Relaxed structures from a DFT study of interstitial H in amorphous In-Al-Zn oxide (In:Al:Zn = 3:1:2)

They can include metastable forms and reference structures, such as a clean host or a free molecule. Learned potentials proposed many of the starting structures, and made any amorphous part.

A periodic cell (Al11HIn33O88Zn22, charge +1), relaxed in HSE06:
155
Lattice="12.5392 0 0 0 12.5392 0 0 0 12.5392" pbc="T T T"
O 2.153 8.541 0.037
O 0.665 3.563 0.109
Zn 9.844 0.437 0.279
O 4.24 3.948 0.386
O 10.006 4.355 0.444
O 5.944 0.935 0.805
O 11.721 0.887 0.819
O 7.972 10.154 0.934
Zn 4.122 0.149 0.998
O 12.407 6.046 1.014
Zn 0.06 11.586 0.972
O 2.75 1.518 1.136
Zn 0.723 7.841 1.136
Zn 7.015 11.884 1.094
In 10.382 6.77 1.154
O 8.386 7.332 1.299
Zn 6.396 2.715 1.517
O 6.212 5.375 1.478
O 4.561 8.509 1.605
In 6.605 8.78 1.561
O 8.69 0.158 1.792
O 11.311 8.597 1.77
In 9.919 10.277 1.753
O 1.635 10.67 1.878
Al 9.777 3.834 2.081
In 0.446 4.312 2.122
In 4.333 4.826 2.293
Zn 2.837 9.028 2.339
O 8.36 2.851 2.409
O 11.306 3.18 2.628
O 11.467 11.54 2.659
O 2.369 4.064 2.84
O 9.704 5.47 2.82
In 11.652 1.172 2.931
In 7.588 6.039 2.851
O 6.209 10.873 2.912
O 1.383 7.818 3.026
Al 8.461 1.238 3.133
O 5.145 3.014 3.109
O 3.803 12.392 3.062
In 3.104 2.011 3.161
H 7.08 10.72 3.314
Zn 1.867 11.806 3.38
O 6.95 7.969 3.536
O 4.008 6.275 3.682
Zn 12.187 8.663 3.676
O 9.124 10.403 3.69
O 1.012 0.996 3.752
Al 4.723 11.154 3.883
O 0.118 5.257 4.099
O 3.862 9.603 4.095
O 9.883 0.96 4.151
O 7.097 1.121 4.237
Zn 5.044 7.81 4.187
Zn 10.886 6.016 4.255
In 2.046 6.118 4.348
Zn 10.52 11.487 4.432
O 7.377 4.851 4.487
O 10.623 7.867 4.646
In 8.642 8.79 4.832
In 6.437 3.058 4.859
O 0.29 9.858 5.064
O 3.255 2.013 5.273
Zn 7.158 12.087 5.356
In 2.272 9.527 5.549
O 5.133 11.604 5.548
O 2.177 11.703 5.525
O 11.782 2.253 5.717
O 2.34 7.509 5.826
In 0.579 0.651 5.887
Zn 8.678 4.874 5.891
O 7.377 10.146 5.875
In 12.465 4.162 6.016
O 2.007 4.514 5.964
O 10.604 5.284 6.13
O 8.42 7.09 6.069
O 11.334 12.072 6.091
O 5.05 4.044 6.195
O 5.495 7.778 6.163
In 9.868 1.397 6.301
Al 3.369 3.465 6.262
O 8.225 2.974 6.38
In 3.611 0.323 6.48
O 8.379 12.478 6.835
In 10.436 7.333 6.907
O 9.89 9.47 6.865
In 5.598 9.885 6.9
In 11.866 10.148 6.916
Zn 3.726 7.247 7.042
Al 6.964 7.281 7.013
O 3.614 9.466 7.322
O 12.29 8.088 7.412
O 5.186 1.098 7.502
O 1.597 0.894 7.731
O 6.914 5.697 7.747
Al 5.412 4.773 7.795
In 8.425 10.491 7.891
Zn 6.831 0.298 8.047
O 3.384 2.929 7.964
O 12.36 3.766 8.131
O 4.091 5.836 8.243
O 7.099 8.555 8.218
Zn 7.798 2.946 8.291
O 10.233 1.79 8.363
O 6.304 11.047 8.546
Al 4.761 2.17 8.83
O 0.151 10.688 8.761
In 1.533 2.845 8.896
Al 10.83 3.347 8.929
O 5.921 3.492 8.889
O 9.801 6.931 8.861
Al 3.335 9.54 9.065
O 9.184 4.043 9.237
Zn 8.279 5.797 9.16
In 0.406 8.028 9.327
O 7.794 1.293 9.358
O 2.432 8.091 9.355
O 3.093 11.246 9.396
O 9.376 11.436 9.556
In 1.296 12.24 9.573
Al 9.585 0.739 9.727
In 2.832 5.963 9.949
Zn 6.583 8.704 10.075
O 0.738 6.181 10.239
O 4.697 9.318 10.175
O 11.353 0.473 10.302
O 4.89 1.18 10.287
O 2.589 3.946 10.337
Al 10.059 7.795 10.353
O 11.425 8.848 10.408
In 11.348 10.907 10.528
In 4.953 11.514 10.487
O 1.483 1.544 10.587
O 11.303 3.474 10.629
O 8.598 8.689 10.745
O 7.592 5.578 10.984
In 6.805 1.294 11.308
O 4.313 6.342 11.302
O 9.157 1.545 11.389
In 8.903 3.759 11.393
O 6.87 11.716 11.424
Zn 8.433 10.524 11.474
In 12.214 1.858 11.634
In 12.101 5.18 11.594
O 10.415 6.589 11.586
O 0.671 11.326 11.598
In 5.764 4.991 11.939
Zn 7.928 7.191 11.977
O 6.293 8.25 12.013
In 2.658 2.899 12.135
O 6.971 3.214 12.117
In 4.188 8.255 12.088
O 10.226 11.066 12.335
O 3.997 11.204 12.327
Zn 2.221 10.508 12.429

A periodic cell (Al11HIn33O88Zn22, charge -1), relaxed in r2SCAN:
155
Lattice="12.5392 0 0 0 12.5392 0 0 0 12.5392" pbc="T T T"
O 0.651 3.565 0.112
O 2.366 8.57 0.123
Zn 9.833 0.468 0.217
H 12.086 8.638 0.233
O 10.122 4.171 0.312
O 4.152 4.029 0.367
O 11.707 0.883 0.808
O 6.022 0.966 0.824
Zn 0.039 11.536 0.949
Zn 4.186 0.163 0.99
Zn 0.727 7.887 0.975
O 7.962 10.277 0.977
O 2.784 1.505 1.119
O 12.325 6.053 1.081
In 10.396 7.099 1.171
O 8.283 7.336 1.264
Zn 6.475 2.795 1.508
O 6.311 5.071 1.462
Zn 6.936 11.931 1.457
In 6.624 8.939 1.728
O 8.791 0.156 1.822
O 4.647 8.279 1.752
In 9.78 10.585 1.94
O 1.653 10.663 1.857
Al 9.824 3.864 1.987
In 0.447 4.346 2.125
O 8.408 2.866 2.317
In 4.359 4.798 2.311
Zn 2.852 8.975 2.277
O 10.694 8.744 2.363
O 11.316 3.219 2.64
O 9.723 5.508 2.694
O 11.561 11.594 2.683
In 7.595 6.013 2.808
In 11.673 1.207 2.941
O 2.369 4.076 2.867
O 1.324 7.794 2.936
O 6.201 10.826 2.932
Al 8.538 1.298 3.13
O 5.127 2.958 3.131
O 3.809 12.416 3.061
In 3.104 1.996 3.17
Zn 1.892 11.829 3.314
O 7.028 7.922 3.6
O 1.059 1.018 3.723
O 4.046 6.224 3.734
Zn 12.149 8.534 3.685
Al 4.753 11.14 3.841
O 3.795 9.603 4.039
O 9.224 10.65 4.028
O 9.942 1.083 4.142
O 0.091 5.276 4.114
Zn 5.039 7.837 4.098
O 7.157 1.028 4.172
Zn 10.799 5.92 4.241
In 2.045 6.101 4.306
O 7.384 4.776 4.428
Zn 11.044 11.191 4.524
O 10.682 7.741 4.818
In 8.746 8.75 4.788
In 6.453 2.959 4.871
Zn 7.609 11.719 4.908
O 0.135 9.865 5.046
O 3.187 1.97 5.313
In 2.209 9.547 5.494
O 5.071 11.544 5.541
O 2.13 11.687 5.515
O 11.834 2.252 5.695
O 2.268 7.527 5.777
In 0.653 0.702 5.903
O 2.031 4.526 5.948
Zn 8.613 4.876 5.893
O 7.392 9.982 5.886
In 12.479 4.173 5.991
O 10.561 5.189 6.143
O 8.418 7.034 6.071
O 5.448 7.769 6.114
In 9.903 1.318 6.25
O 5.046 4.015 6.18
O 11.436 12.079 6.2
Al 3.366 3.445 6.259
O 8.173 2.946 6.362
In 3.644 0.258 6.48
O 8.418 12.38 6.675
In 5.556 9.896 6.831
In 10.454 7.263 6.947
O 9.918 9.409 6.935
Zn 3.685 7.253 6.979
Al 6.938 7.298 6.96
In 11.87 10.106 7.05
O 3.554 9.428 7.299
O 5.201 1.135 7.476
O 12.334 8.029 7.457
O 6.859 5.705 7.704
Zn 6.876 0.291 7.778
O 1.619 0.904 7.783
Al 5.366 4.777 7.777
In 8.399 10.452 7.871
O 3.393 2.949 7.973
O 12.378 3.806 8.097
O 4.034 5.848 8.201
O 7.09 8.521 8.215
O 10.259 1.79 8.302
Zn 7.757 2.912 8.259
O 6.286 11.076 8.455
Al 4.769 2.17 8.833
O 0.239 10.613 8.841
In 1.535 2.876 8.907
Al 10.825 3.369 8.851
O 5.907 3.52 8.903
O 9.78 6.848 8.887
Al 3.319 9.534 9.048
Zn 8.201 5.786 9.109
O 7.792 1.226 9.241
O 9.155 4.034 9.167
In 0.391 8.02 9.408
O 2.421 8.095 9.421
O 3.102 11.259 9.357
O 9.439 11.434 9.472
Al 9.599 0.713 9.637
In 1.293 12.257 9.611
In 2.835 6.001 9.98
Zn 6.591 8.763 10.053
O 4.71 9.319 10.12
O 11.4 0.468 10.252
O 4.871 1.192 10.295
O 2.632 3.974 10.331
Al 9.984 7.773 10.35
O 11.309 8.859 10.293
O 0.722 6.191 10.371
In 4.976 11.508 10.419
O 11.323 3.483 10.539
O 1.491 1.576 10.619
In 11.328 10.897 10.558
O 8.557 8.712 10.73
O 7.569 5.593 10.954
O 4.444 6.385 11.215
In 6.844 1.214 11.268
O 9.163 1.515 11.299
In 8.887 3.751 11.309
O 6.882 11.677 11.303
In 12.175 1.889 11.627
O 10.312 6.618 11.643
Zn 8.39 10.496 11.578
O 0.698 11.313 11.601
In 11.975 5.178 11.677
In 5.745 4.904 11.869
O 6.967 3.167 12.004
Zn 7.819 7.207 11.973
In 2.633 2.882 12.12
In 4.314 8.264 12.128
O 6.343 8.468 12.06
O 4.046 11.22 12.316
Zn 2.268 10.534 12.433
O 10.226 11.088 12.366

A periodic cell (Al11HIn33O88Zn22, charge -1), relaxed in HSE06:
155
Lattice="12.5392 0 0 0 12.5392 0 0 0 12.5392" pbc="T T T"
O 0.64 3.581 0.134
O 2.374 8.587 0.14
Zn 9.847 0.471 0.23
O 10.092 4.176 0.334
H 12.035 8.593 0.252
O 4.115 4.084 0.36
O 11.714 0.896 0.833
O 6.008 1.004 0.796
O 8.02 10.194 0.899
Zn 12.497 11.506 0.936
Zn 4.195 0.207 1.004
Zn 0.731 7.873 0.973
O 2.793 1.54 1.126
O 12.309 6.04 1.08
In 10.42 7.12 1.176
Zn 6.945 11.88 1.227
O 8.311 7.305 1.264
Zn 6.482 2.799 1.511
O 6.302 5.069 1.479
O 4.654 8.202 1.737
In 6.628 8.906 1.667
O 8.747 0.134 1.8
O 1.591 10.668 1.85
In 9.762 10.563 1.93
Al 9.829 3.864 2.012
In 0.431 4.361 2.139
O 8.425 2.845 2.347
In 4.343 4.795 2.313
Zn 2.846 8.925 2.268
O 10.694 8.753 2.384
O 6.077 10.786 2.636
O 11.321 3.209 2.654
O 9.737 5.508 2.723
O 11.496 11.601 2.73
O 2.349 4.07 2.85
In 7.613 6.008 2.796
In 11.695 1.21 2.949
O 1.312 7.787 2.934
Al 8.518 1.255 3.126
In 3.073 2.028 3.147
O 5.124 2.969 3.124
O 3.777 12.423 3.134
Zn 1.854 11.821 3.305
O 7.037 7.924 3.569
O 4.016 6.2 3.736
Zn 12.167 8.669 3.705
Al 4.766 11.072 3.702
O 1.05 0.995 3.773
O 3.792 9.588 4.002
O 9.056 10.653 3.975
O 0.103 5.278 4.127
Zn 5.051 7.793 4.072
O 9.934 1.005 4.152
O 7.153 1.058 4.202
Zn 10.839 5.994 4.244
In 2.027 6.127 4.332
O 7.393 4.792 4.426
Zn 10.694 11.492 4.536
In 6.463 2.994 4.849
O 10.682 7.811 4.838
In 8.735 8.742 4.775
Zn 7.524 11.744 5.003
O 0.305 9.874 5.084
O 3.22 2.016 5.26
O 5.285 11.448 5.373
In 2.303 9.559 5.536
O 2.223 11.729 5.638
O 11.82 2.245 5.7
O 2.335 7.533 5.786
Zn 8.642 4.885 5.882
In 0.655 0.679 5.968
In 12.46 4.166 6.01
O 2.009 4.513 5.961
O 7.458 9.946 5.956
In 3.899 0.265 6.121
O 10.579 5.229 6.123
O 8.432 7.039 6.074
O 5.476 7.743 6.096
O 5.041 4 6.178
O 11.429 12.074 6.189
In 9.898 1.381 6.288
Al 3.353 3.45 6.272
O 8.213 2.956 6.364
O 8.453 12.391 6.697
In 5.627 9.844 6.866
Zn 3.732 7.221 6.985
Al 6.95 7.266 6.959
In 10.46 7.288 6.955
O 9.964 9.431 6.992
In 11.92 10.103 6.982
O 3.633 9.455 7.315
O 5.25 1.098 7.374
O 12.342 8.021 7.452
O 6.882 5.669 7.698
Zn 6.91 0.27 7.839
Al 5.384 4.75 7.77
O 1.322 0.993 7.909
In 8.447 10.456 7.895
O 3.359 2.863 7.952
O 12.345 3.844 8.115
O 4.047 5.803 8.201
O 7.047 8.471 8.227
O 10.247 1.798 8.343
Zn 7.781 2.923 8.268
O 6.346 11.047 8.467
Al 4.767 2.104 8.742
O 5.899 3.458 8.85
O 0.207 10.639 8.814
In 1.493 2.862 8.925
Al 10.827 3.37 8.898
O 9.786 6.855 8.886
Zn 8.213 5.788 9.129
Al 3.334 9.537 9.059
O 9.16 4.032 9.219
O 7.799 1.236 9.264
In 0.399 8.029 9.387
O 2.431 8.085 9.365
O 3.079 11.232 9.425
O 9.393 11.434 9.56
In 1.294 12.261 9.615
Al 9.591 0.73 9.694
In 2.821 5.99 9.958
Zn 6.579 8.727 10.065
O 4.905 1.133 10.203
O 4.706 9.328 10.155
O 11.348 0.479 10.32
O 2.575 3.982 10.317
Al 10.005 7.78 10.344
O 11.332 8.861 10.3
O 0.727 6.231 10.398
In 11.35 10.902 10.542
In 4.953 11.495 10.475
O 11.347 3.483 10.573
O 1.498 1.575 10.678
O 8.566 8.709 10.708
O 7.554 5.593 10.963
In 6.816 1.242 11.249
O 4.418 6.372 11.194
O 9.118 1.53 11.339
In 8.861 3.756 11.345
O 6.863 11.695 11.392
Zn 8.451 10.526 11.51
O 10.312 6.627 11.645
O 0.691 11.316 11.584
In 12.193 1.887 11.651
In 11.98 5.189 11.676
In 5.736 4.937 11.898
O 6.931 3.189 11.988
Zn 7.878 7.207 11.966
O 6.33 8.393 12.049
In 2.604 2.924 12.128
In 4.301 8.219 12.136
O 4.026 11.258 12.349
O 10.304 11.098 12.394
Zn 2.253 10.558 12.452

A periodic cell (Al11HIn33O88Zn22, charge -1), relaxed in r2SCAN:
155
Lattice="12.5392 0 0 0 12.5392 0 0 0 12.5392" pbc="T T T"
O 0.674 3.559 0.108
Zn 9.807 0.486 0.216
O 4.342 3.746 0.308
O 10.156 4.164 0.347
O 5.874 0.863 0.729
O 11.682 0.896 0.799
Zn 4.044 0.035 1.009
O 7.929 10.261 0.972
Zn 0.017 11.547 0.97
O 2.74 1.488 1.146
O 12.39 6.095 1.058
Zn 1.594 7.08 1.101
In 10.409 7.026 1.201
Zn 5.803 2.72 1.349
O 5.998 5.512 1.339
O 8.315 7.38 1.304
Zn 6.918 11.942 1.439
In 3.841 5.49 1.648
O 4.508 8.361 1.691
In 6.536 8.955 1.713
O 8.737 0.181 1.781
O 11.067 8.827 1.942
In 9.796 10.52 1.858
O 1.659 10.663 1.871
Al 9.847 3.875 2.034
In 0.487 4.345 2.123
Zn 2.821 9.103 2.361
O 8.473 2.925 2.47
O 11.359 3.25 2.672
O 9.695 5.533 2.699
In 7.471 5.988 2.718
O 11.523 11.601 2.677
In 11.678 1.232 2.916
O 2.392 4.154 2.923
O 6.158 10.829 2.889
O 1.456 7.771 3.025
Al 8.525 1.31 3.105
O 5.111 2.946 3.145
O 3.773 12.415 3.075
In 3.142 2.107 3.16
Zn 1.858 11.866 3.337
Zn 12.204 8.642 3.543
O 6.95 7.933 3.576
O 1.038 1.045 3.735
Al 4.751 11.165 3.834
O 4.248 6.159 3.88
O 9.128 10.596 3.898
O 9.939 0.962 4.127
O 0.081 5.311 4.124
O 3.859 9.601 4.102
O 7.165 1.014 4.166
Zn 10.815 5.999 4.209
Zn 5.079 7.941 4.264
O 7.277 4.888 4.433
H 4.725 5.482 4.396
In 2.063 6.058 4.359
Zn 10.745 11.448 4.494
O 10.623 7.85 4.639
In 6.467 2.985 4.751
In 8.664 8.749 4.754
Zn 7.509 11.742 4.908
O 0.227 9.836 4.995
O 3.157 2.002 5.315
In 2.224 9.533 5.509
O 5.135 11.591 5.51
O 2.135 11.708 5.533
O 11.778 2.278 5.677
Zn 8.585 4.932 5.836
O 2.391 7.507 5.776
In 0.631 0.73 5.887
O 7.372 9.997 5.878
In 12.434 4.197 5.981
O 2.006 4.534 5.979
O 5.014 4.095 6.148
O 10.533 5.264 6.101
O 8.406 7.072 6.081
In 9.856 1.384 6.236
O 5.454 7.802 6.237
O 11.421 12.089 6.163
O 8.175 2.994 6.319
Al 3.354 3.461 6.275
In 3.667 0.286 6.41
O 8.412 12.397 6.653
In 5.548 9.947 6.849
In 10.436 7.315 6.902
O 9.922 9.443 6.873
In 11.89 10.12 6.926
Al 6.964 7.333 7.037
Zn 3.655 7.29 7.129
O 3.543 9.531 7.286
O 12.322 8.039 7.402
O 5.191 1.139 7.464
O 6.882 5.728 7.746
Zn 6.873 0.305 7.778
O 1.524 0.94 7.793
Al 5.384 4.796 7.771
In 8.412 10.47 7.848
O 3.381 2.947 7.978
O 12.352 3.83 8.084
Zn 7.768 2.94 8.237
O 10.247 1.811 8.29
O 4.064 5.841 8.266
O 7.176 8.562 8.267
O 6.282 11.096 8.455
Al 4.76 2.17 8.82
O 0.189 10.567 8.802
In 1.507 2.877 8.899
Al 10.818 3.382 8.857
O 5.91 3.514 8.876
O 9.828 6.907 8.89
Al 3.285 9.561 9.032
Zn 8.266 5.816 9.129
O 7.79 1.248 9.225
O 9.158 4.046 9.181
O 2.429 8.058 9.246
In 0.384 8.058 9.359
O 3.021 11.253 9.428
O 9.436 11.447 9.444
Al 9.602 0.724 9.615
In 1.199 12.259 9.576
In 2.804 5.997 9.998
Zn 6.605 8.809 10.076
O 4.692 9.319 10.076
O 11.425 0.464 10.207
O 4.853 1.194 10.285
O 2.577 3.972 10.34
O 0.703 6.213 10.318
Al 10.023 7.771 10.399
In 4.915 11.52 10.45
O 11.331 3.482 10.541
O 11.389 8.826 10.464
In 11.285 10.884 10.534
O 1.488 1.554 10.619
O 8.589 8.702 10.785
O 7.62 5.617 10.97
In 6.836 1.22 11.253
O 9.181 1.52 11.271
In 8.909 3.746 11.348
O 4.363 6.344 11.306
O 6.853 11.673 11.26
In 12.174 1.885 11.622
Zn 8.351 10.5 11.581
O 0.617 11.303 11.627
In 12.019 5.176 11.66
O 10.349 6.588 11.664
In 5.793 4.91 11.804
O 6.988 3.159 12.048
Zn 7.806 7.236 12.02
In 2.649 2.805 12.081
In 4.249 8.319 12.075
O 6.299 8.471 12.051
O 3.961 11.091 12.317
O 10.169 11.116 12.322
O 2.203 8.465 12.401
Zn 2.15 10.42 12.389

A periodic cell (Al11HIn33O88Zn22, charge -1), relaxed in HSE06:
155
Lattice="12.5392 0 0 0 12.5392 0 0 0 12.5392" pbc="T T T"
O 0.664 3.573 0.116
Zn 9.819 0.482 0.223
O 4.322 3.756 0.291
O 10.123 4.19 0.349
O 5.869 0.882 0.708
O 11.688 0.911 0.81
O 7.962 10.227 0.946
Zn 4.047 0.075 1.031
Zn 12.537 11.549 0.962
O 12.377 6.084 1.055
Zn 1.594 7.052 1.103
O 2.743 1.525 1.167
In 10.408 7.019 1.203
Zn 5.783 2.73 1.333
O 8.319 7.343 1.295
O 5.984 5.478 1.363
Zn 6.932 11.93 1.358
In 3.821 5.479 1.658
O 4.527 8.342 1.698
In 6.547 8.944 1.681
O 8.725 0.179 1.779
In 9.797 10.506 1.858
O 1.648 10.678 1.875
Al 9.854 3.881 2.036
O 11.045 8.808 1.969
In 0.477 4.355 2.129
Zn 2.808 9.087 2.335
O 8.492 2.921 2.471
O 11.367 3.242 2.654
O 9.708 5.535 2.71
In 7.473 5.984 2.709
O 6.1 10.806 2.749
O 11.499 11.602 2.675
In 11.68 1.23 2.925
O 2.369 4.152 2.927
O 1.447 7.758 3.025
Al 8.526 1.306 3.101
O 5.116 2.935 3.145
O 3.768 12.426 3.124
In 3.14 2.146 3.151
Zn 1.853 11.877 3.339
O 6.965 7.934 3.553
Zn 12.217 8.665 3.561
O 1.009 1.02 3.781
Al 4.76 11.123 3.766
O 4.218 6.146 3.893
O 9.101 10.586 3.886
O 9.94 0.971 4.13
O 0.081 5.304 4.139
O 3.846 9.594 4.083
O 7.175 1.031 4.177
Zn 10.825 6.022 4.221
Zn 5.081 7.923 4.225
O 7.297 4.885 4.417
H 4.686 5.472 4.412
In 2.041 6.074 4.376
Zn 10.686 11.491 4.486
In 6.484 3 4.73
O 10.623 7.872 4.663
In 8.663 8.741 4.748
O 0.289 9.832 5.029
Zn 7.516 11.761 4.954
O 3.163 2.031 5.284
O 5.236 11.525 5.428
In 2.269 9.547 5.535
O 2.181 11.728 5.605
O 11.776 2.277 5.704
Zn 8.598 4.929 5.836
O 2.403 7.519 5.78
In 0.626 0.717 5.934
O 7.414 9.983 5.897
In 12.421 4.193 6.001
O 1.989 4.532 5.984
O 5.003 4.091 6.134
O 10.542 5.285 6.103
O 8.414 7.073 6.081
O 11.426 12.073 6.146
In 3.814 0.295 6.191
O 5.473 7.793 6.207
In 9.865 1.399 6.25
O 8.191 2.997 6.316
Al 3.341 3.467 6.28
O 8.435 12.406 6.666
In 10.434 7.326 6.915
O 9.945 9.447 6.919
In 5.595 9.916 6.859
In 11.904 10.12 6.926
Al 6.968 7.318 7.027
Zn 3.688 7.285 7.11
O 3.595 9.522 7.303
O 5.213 1.118 7.395
O 12.316 8.039 7.419
O 6.883 5.715 7.74
Zn 6.889 0.293 7.811
Al 5.385 4.783 7.755
O 1.342 0.995 7.872
In 8.434 10.473 7.854
O 3.356 2.9 7.962
O 12.333 3.854 8.103
Zn 7.78 2.945 8.238
O 4.057 5.821 8.246
O 10.236 1.816 8.308
O 7.146 8.541 8.26
O 6.329 11.073 8.44
Al 4.758 2.133 8.757
O 5.899 3.482 8.827
O 0.171 10.602 8.796
In 1.482 2.869 8.909
Al 10.816 3.378 8.884
O 9.818 6.909 8.893
Al 3.298 9.561 9.045
Zn 8.262 5.81 9.143
O 7.792 1.255 9.235
O 9.158 4.041 9.215
O 2.428 8.067 9.258
In 0.387 8.052 9.359
O 3.009 11.238 9.458
O 9.419 11.451 9.475
Al 9.595 0.733 9.643
In 1.207 12.265 9.585
In 2.802 5.985 9.974
Zn 6.593 8.809 10.074
O 4.688 9.335 10.112
O 4.875 1.158 10.217
O 11.388 0.478 10.253
O 2.538 3.976 10.329
O 0.714 6.232 10.341
Al 10.028 7.785 10.389
O 11.389 8.841 10.432
In 11.293 10.897 10.526
In 4.889 11.519 10.494
O 11.341 3.485 10.562
O 1.486 1.554 10.656
O 8.586 8.706 10.767
O 7.608 5.614 10.981
In 6.818 1.226 11.233
O 9.147 1.524 11.294
O 4.37 6.334 11.259
O 6.837 11.678 11.283
In 8.884 3.736 11.366
In 12.178 1.888 11.633
Zn 8.379 10.52 11.557
O 0.613 11.304 11.618
In 12.016 5.185 11.656
O 10.367 6.619 11.665
In 5.788 4.928 11.826
O 6.958 3.166 12.013
Zn 7.833 7.245 12.005
O 6.291 8.44 12.05
In 2.62 2.836 12.088
In 4.251 8.266 12.092
O 3.939 11.147 12.337
O 10.198 11.114 12.332
Zn 2.15 10.437 12.393
O 2.235 8.485 12.461
